DFT results

Compound  Space group  System  Functional  Result
monoclinic zinc metavanadate (ZnV₂O₆)  C2  ε_biax = +0.75% in the (100) plane  PBEsol+DMFT  largest persistent d-electron local moment in the paramagnet 0.037 μ_B; largest instantaneous d-shell magnetic moment 1.468 μ_B
cubic CaAgRhH₆  F4̄3m  -  PBEsol+DMFT  largest persistent d-electron local moment in the paramagnet 0.000 μ_B; largest instantaneous d-shell magnetic moment 1.063 μ_B
Nb3Co2Cu  P-3m1  -  PBEsol+DMFT  largest persistent d-electron local moment in the paramagnet 0.160 μ_B; largest instantaneous d-shell magnetic moment 1.746 μ_B; quasi-particle mass in units of the bare band mass 1.265
monoclinic CuC₄N₂H₄Cl₂  C2/m  P = 1.5 GPa  PBEsol+DMFT  largest persistent d-electron local moment in the paramagnet 0.734 μ_B; largest instantaneous d-shell magnetic moment 0.875 μ_B